* rhombohedral potassium cadmium arsenide KCd$_4$As$_3$ (R$\bar{3}$m), electron transport: r2SCAN+SOC (remark: The undoped crystal's own electrons and holes change the coefficient by 10 μV/K or more up to 10¹⁹ per cm³ at 300 K, up to 10¹⁹ at 600 K and up to 10¹⁹ at 900 K, and the second set's often at heavier doping and lower temperature too. Those values hang on the gap, and on giving electrons and holes the same relaxation time. r2SCAN usually makes a gap too narrow) (PF/τ)_max (300 K) 4.1 ×10¹⁰ W/(m K² s), (PF/τ)_max (600 K) 14 ×10¹⁰ W/(m K² s), (PF/τ)_max (900 K) 36 ×10¹⁰ W/(m K² s)
* Sr3Cu2Sc2O5S2 (I4/mmm), holes: r2SCAN+SOC (PF/τ)_max (300 K) 9.6 ×10¹⁰ W/(m K² s), (PF/τ)_max (600 K) 18 ×10¹⁰ W/(m K² s), (PF/τ)_max (900 K) 25 ×10¹⁰ W/(m K² s)
* CuCdAlS3 (Cm), holes: HSE06+SOC (PF/τ)_max (300 K) 14 ×10¹⁰ W/(m K² s), (PF/τ)_max (600 K) 25 ×10¹⁰ W/(m K² s), (PF/τ)_max (900 K) 34 ×10¹⁰ W/(m K² s)
* cubic lithium zinc antimonide LiZnSb (F$\bar{4}$3m), electron transport: HSE06+SOC (PF/τ)_max (300 K) 31 ×10¹⁰ W/(m K² s), (PF/τ)_max (600 K) 110 ×10¹⁰ W/(m K² s), (PF/τ)_max (900 K) 190 ×10¹⁰ W/(m K² s)
* monoclinic calcium phosphide CaP$_7$ (P2$_1$/c), p-type carriers: r2SCAN+SOC (remark: The undoped crystal's own electrons and holes change the coefficient by 10 μV/K or more up to 10¹⁸ per cm³ at 900 K, and the second set's often at heavier doping and lower temperature too. Those values hang on the gap, and on giving electrons and holes the same relaxation time. r2SCAN usually makes a gap too narrow. HSE06 gives these bands a gap of 1.62 eV) (PF/τ)_max (300 K) 8.7 ×10¹⁰ W/(m K² s), (PF/τ)_max (600 K) 18 ×10¹⁰ W/(m K² s), (PF/τ)_max (900 K) 23 ×10¹⁰ W/(m K² s)
* monoclinic Sr$_2$Al$_2$GeO$_7$ (P2$_1$), p-type carriers: HSE06+SOC (remark: The holes are so heavy that they may hop rather than move in bands, which the calculation assumes) (PF/τ)_max (300 K) 7.4 ×10¹⁰ W/(m K² s), (PF/τ)_max (600 K) 8.7 ×10¹⁰ W/(m K² s), (PF/τ)_max (900 K) 8.6 ×10¹⁰ W/(m K² s)
* orthorhombic perovskite ScAlO$_3$, electron transport: HSE06+SOC (PF/τ)_max (300 K) 15 ×10¹⁰ W/(m K² s), (PF/τ)_max (600 K) 24 ×10¹⁰ W/(m K² s), (PF/τ)_max (900 K) 27 ×10¹⁰ W/(m K² s)
* rhombohedral CdSnO$_3$, p-type carriers: HSE06+SOC (PF/τ)_max (300 K) 33 ×10¹⁰ W/(m K² s), (PF/τ)_max (600 K) 39 ×10¹⁰ W/(m K² s), (PF/τ)_max (900 K) 42 ×10¹⁰ W/(m K² s)